Computed values

We ran HISS on Fe on Ti's site in rutile TiO2 (P42/mnm) (net spin 4 μB at charge +2 and 3 μB at charge +1) (remark: one charge is never the lowest (negative U); the spin is unsure; a lower electronic state was found; the carrier changes its orbital on the way; depends on the cell's size; the host also self-traps holes; from an extrapolated curve; such barriers missed their lab check, and real ones can be far lower) and found that its ΔEb for hole capture, q = +1 (classical, from potential energy curves along the configuration coordinate) is 0.02 eV.
We ran HISS on a Ba(Zr) center in m-O2Zr (M_tot = 2 μ_B at q = +2, M_tot = 1 μ_B at q = +1) (remark: the same atoms are lower as another defect; from an extrapolated curve; such barriers missed their lab check, and real ones can be far lower) and found that its classical e⁻ capture barrier (CCD curve crossing, q_initial = +2) is 1.88 eV and its Marcus barrier for conduction-band electron capture by the +2 charge state is 2.19 eV.
We ran DD-r2SCAN on the (Y(Zr) + H(i)) complex in HfO4Zr (Pc, #7) (net spin moment: 1 μB for charge +1, 0 μB for charge 0, metastable defect configuration for charge 0) (remark: the same atoms are lower as another defect; the host also self-traps holes; from an extrapolated curve; such barriers missed their lab check, and real ones can be far lower) and found that its ΔEb for hole capture, q = 0 (classical, from potential energy curves along the configuration coordinate) is 0.02 eV and its non-radiative hole-capture barrier by Marcus theory, starting from charge state 0 is 0.03 eV.
We ran DD-r2SCAN on Al on Ga's site next to interstitial F in InGaZnO4 (P2/m) (with its cations ordered, net spin 1 μB at charge 0 and 0 μB at charge -1) (remark: the carrier changes its orbital on the way; from an extrapolated curve; such barriers missed their lab check, and real ones can be far lower) and found that its ΔEb for hole capture, q = -1 (classical, from potential energy curves along the configuration coordinate) is 0.03 eV.